DFT results

r2SCAN+rVV10 run on bare AlN (10-10) substrate, surface N atom (bonded to 3 Al, and to Al of the adsorbate; level with the adsorbate-free surface's top heavy atom) beside intact adsorbed AlEt3, 1.08 nm⁻² coverage (remark: partly dissociated, with a bond stretched by over 18%; at best metastable, as a reacted form is lower) finished: shortest N–Al bond length = 1.87 Å, max. N-Al bond distance = 1.90 Å, bond length between surface N and adsorbate Al = 1.86 Å